DFT results

Calculations on In5Ga3As8 (space group Pmm2) (Pmm2 order with 54% unlike pairs) with r2SCAN meta-GGA yield a relative energy taking the Pmm2 atomic ordering with 38% unlike-species pairs as zero of 0.220 meV per atom.